Simulation summary

At the DD-PBE0 on HSE06 geometries level, the point defect Ru_Al in sapphire (alumina) (charge +1, spin 1, about C1 symmetry, nucleus: Al with 6 O at 1.83 to 2.00 Å, 2.85 Å from the atom with the most spin) shows an e²qQ/h of ²⁷Al of -2.43 MHz and a net spin within the atom's Voronoi cell of 0.001 electrons.

According to HSE06, the (C_N + Hf_Al) complex in wurtzite aluminum nitride (charge -1, spin 1/2, about Cs symmetry, nucleus: Al with 4 N at 1.85 to 1.90 Å, 3.2 Å from the atom with the most spin, mean of 2 alike) has an e²qQ/h of ²⁷Al of 2.29 MHz, a η_Q of 0.54, a net spin within the atom's Voronoi cell of 0.008 electrons, a N_s↑ − N_s↓ in the atom's PAW sphere of 0.003 electrons, a PAW-sphere p spin population of the atom of 0.002 electrons and a d-orbital spin population in the atom's PAW sphere of 0.001 electrons.

According to HSE06, the (Al_Si + F_O) complex in hafnon (hafnium silicate) (charge -1, spin 1/2, about Cs symmetry, nucleus: Al with 3 O at 1.70 Å and 1 F at 1.74 Å, part of the defect, 3.84 Å from the atom with the most spin) (remark: this charge is never the stable one) has an e²qQ/h of ²⁷Al of 15.2 MHz, a η_Q of 0.87 and a net spin within the atom's Voronoi cell of 0.001 electrons.

At the r2SCAN on HSE06 geometries level, the (Al_B + B_N) complex in h-boron nitride in P63/mmc, hexagonal (at the measured lattice, charge -1, spin 1/2, about Cs symmetry, nucleus: Al with 3 N at 1.77 to 2.05 Å and 1 B at 1.91 Å, part of the defect, 1.91 Å from the atom with the most spin) shows an e²qQ/h of ²⁷Al of 19.4 MHz and a net spin within the atom's Voronoi cell of 0.122 electrons.

At the HSE06 level, the (Al_Hf + H_i) complex in ordered Hf0.5Zr0.5O2 in Pc, monoclinic (polar orthorhombic phase, Hf and Zr in alternate (001) planes, charge -1, spin 1/2, about C1 symmetry, nucleus: Al with 6 O at 1.88 to 2.04 Å, part of the defect, 3.96 Å from the atom with the most spin) (remark: this charge is never the stable one) shows an e²qQ/h of ²⁷Al of 3.22 MHz, a η_Q of 0.38 and a net spin within the atom's Voronoi cell of 0.000 electrons.

According to r2SCAN on HSE06 geometries, the (Al_Hf + Sc_Hf) complex in ferroelectric orthorhombic hafnium oxide (charge -1, spin 1/2, about C1 symmetry, nucleus: Al with 6 O at 1.91 to 2.03 Å, part of the defect, 1.91 Å from the atom with the most spin) (remark: this charge is never the stable one; the electron may be partly the host's own) has an e²qQ/h of ²⁷Al of -4.19 MHz and a net spin within the atom's Voronoi cell of -0.009 electrons.

At the DD-PBE0 on HSE06 geometries level, the (Al_Si + Al_Si) complex in Si2N2O (disilicon dinitride oxide) in Cmc21, orthorhombic (charge -1, spin 1/2, about C1 symmetry, nucleus: Al with 1 O at 1.70 Å and 3 N at 1.81 to 1.87 Å, part of the defect, 1.87 Å from the atom with the most spin) shows an e²qQ/h of ²⁷Al of 6.82 MHz and a net spin within the atom's Voronoi cell of -0.001 electrons.